DFT results

According to r²SCAN, LaSnF$_7$ (space group P2$_1$/c, monoclinic) (for T = 300 K) has a frequency below which heat is carried in 100 nm grains (50%) of 39 cm-1 and a frequency below which heat is carried in 100 nm grains (90%) of 232 cm-1.
At the r²SCAN level, InIrO$_4$ (space group P2$_1$/c, monoclinic) (for T = 300 K) shows a frequency below which heat is carried in 100 nm grains (50%) of 107 cm-1 and a frequency below which heat is carried in 100 nm grains (90%) of 236 cm-1.